Calculated properties

r²SCAN gives Co$_4$ZrHf$_2$Si$_4$ [Immm] a volumetric mass density of 8.767 g cm⁻³, an average nearest-neighbor distance ⟨d$_{NN}$⟩ of 2.425 Å, an a-axis lattice constant of 3.739 Å, a b lattice parameter of 6.421 Å, a unit-cell parameter c of 12.57 Å and an average distance from Hf to its 6 nearest neighbors of 2.734 Å.
PBEsol predicts that CdNa$_2$BrCl$_3$ [Amm2] has a volumetric mass density of 3.210 g cm⁻³, an average nearest-neighbor distance ⟨d$_{NN}$⟩ of 2.699 Å, an a-axis lattice constant of 3.919 Å, a b lattice parameter of 11.54 Å, a unit-cell parameter c of 7.885 Å and an average distance from Br to its 4 nearest neighbors of 2.875 Å.
r²SCAN predicts that Pt$_7$Co [Fm$\bar{3}$m] has a volumetric mass density of 19.81 g cm⁻³, an average nearest-neighbor distance ⟨d$_{NN}$⟩ of 2.764 Å, an a-axis lattice constant of 7.817 Å, an average distance from Co to its 12 nearest neighbors of 2.764 Å and an average distance from Pt to its 12 nearest neighbors of 2.764 Å.
PBEsol gives La3Rh2Ga3 [P-62m] a volumetric mass density of 7.713 g cm⁻³, an average nearest-neighbor distance ⟨d$_{NN}$⟩ of 2.837 Å, an a-axis lattice constant of 7.143 Å, a unit-cell parameter c of 4.052 Å and an average distance from Ga to its 10 nearest neighbors of 3.091 Å.